bare, unpassivated (10-10) AlN, surface Al atom (bonded to 3 N, and to B of the adsorbate; level with the adsorbate-free surface's top heavy atom) beside reacted B2H6 (rearranged), adsorbed at an areal density of 1.08/nm² by r2SCAN+rVV10 (remark: other products may be lower) -> d_min(Al–N) 1.86 angstrom, length of the longest aluminum–nitrogen bond 1.87 angstrom, substrate–adsorbate bond distance d(Al–B) 2.35 angstrom